- aqueous-phase scission of the zirconium–oxygen bond in Zr(OH)F2-OZr(OH)3 (a molecular model for ZrO2) by the HF2⁻ ion, 3 further explicit waters, etchant at 1 mol/L, a path on which the metal first binds the new group: ωB97M-V/SMD//B3LYP-D4 (remark: this method missed its lab check; includes the metal's uptake of water; the metal may hold too few waters; forms with a further bridge, which can be much lower, were left out) ΔG(separated reactants → product complex) at 25 °C -157.7 kJ mol⁻¹
- aqueous-phase hydrolysis of the Al-As linkage by H3O⁺ in the AlCl2(H2O)-AsH2 cluster representing AlAs, 3 further explicit waters, etchant at 1 mol/L, hydrolysis: ωB97M-V/C-PCM//B3LYP-D4 (remark: this method missed its lab check; includes the metal's uptake of water; the metal may hold too few waters) ΔG(separated reactants → product complex) at 25 °C -97.9 kJ mol⁻¹
- the aqueous cleavage of the Si-O bond of Si(C3H7)(OH)2-OSiH3 (a cluster model of a low-k film or a silane's monolayer) by water (helped by H3PO4), 3 further explicit waters, etchant at 1 mol/L, associative path: PBE0-D3(BJ)/SMD//B3LYP-D4 (remark: this method missed its lab check) ΔG(separated reactants → product complex) at 25 °C 24.0 kJ mol⁻¹
- aqueous Ga(OH)F(H2O)-OGa(OH)2(H2O) + HF + H3O⁺ reaction (Ga–O cleavage, Ga2O3 cluster model), 3 further explicit waters, etchant at 1 mol/L, its parts already together, a path on which the metal first binds the new group: ωB97M-V/C-PCM//B3LYP-D4 (remark: this method missed its lab check; includes the metal's uptake of water; the metal may hold too few waters; forms with a further bridge, which can be much lower, were left out) ΔG(separated reactants → product complex) at 25 °C -70.7 kJ mol⁻¹